DFT results

stack of α-In2Se3-type In2S3 (fourfold side down), α-In2Se3-type In2S3 (fourfold side up) and α-In2Se3-type In2S3 (fourfold side up) (bottom to top) in AbBcA BaCcB CbAaC stacking, stacking listed bottom to top, anions in uppercase by r2SCAN+rVV10 (remark: not checked against measurements; rough, as the gap is nearly or fully closed) => contribution of layer 2 from the bottom to the conduction band minimum 5 %, contribution of layer 3 from the bottom to the conduction band minimum 94 %
a 3-layer stack of WSe2 in AbA BcB CaC stacking, sites lettered from the bottom, anions in capitals by r2SCAN+rVV10 (remark: not checked against measurements) => contribution of layer 2 from the bottom to the conduction band minimum 46 %, contribution of layer 3 from the bottom to the conduction band minimum 16 %
1L-WS2/1L-MoS2/1L-WS2 (AbA CaC AbA), stacking notation starts at the bottom, capitals mark anions, common in-plane lattice imposed on the layers by rev-vdW-DF2 with spin-orbit coupling (remark: not checked against measurements) => contribution of layer 2 from the bottom to the conduction band minimum 70 %, contribution of layer 3 from the bottom to the conduction band minimum 15 %
3-layer stack of GaS in AbbA BccB CbbC stacking, stacking listed bottom to top, anions in uppercase by rev-vdW-DF2 with spin-orbit coupling (remark: not checked against measurements) => contribution of layer 2 from the bottom to the conduction band minimum 40 %, contribution of layer 3 from the bottom to the conduction band minimum 28 %
3-layer stack of WSi2N4 in AbBcBbA BaAcAaB AbBcBbA stacking, stacking listed bottom to top, anions in uppercase by rev-vdW-DF2 with spin-orbit coupling (remark: not checked against measurements) => contribution of layer 2 from the bottom to the conduction band minimum 33 %, contribution of layer 3 from the bottom to the conduction band minimum 33 %
a 3-layer stack of InSe in AbbA CaaC AccA stacking, sites lettered from the bottom, anions in capitals by r2SCAN+rVV10 (remark: not checked against measurements) => contribution of layer 2 from the bottom to the conduction band minimum 39 %, contribution of layer 3 from the bottom to the conduction band minimum 29 %